Computed values

Crystal, Case, Functional, Mo-H bond length (bond that breaks during the reaction) [Å], Mo–H Mayer BO (bond cleaved in the reaction), H-N bond length (bond that breaks during the reaction) [Å], H–N Mayer BO (bond cleaved in the reaction), Mo-N internuclear distance for the bond formed in going from reactants to products [Å], Molybdenum-nitrogen bond order from Mayer analysis for the bond that the reaction forms
the transition state of the gas-phase protolysis MoH2Cp2 + N2H4 → MoH(NH2NH)Cp2 + H2, "singlet path, step 1 of 2", ωB97X-D3(BJ), 2.54, 0.70, 1.07, 0.82, 2.23, 0.55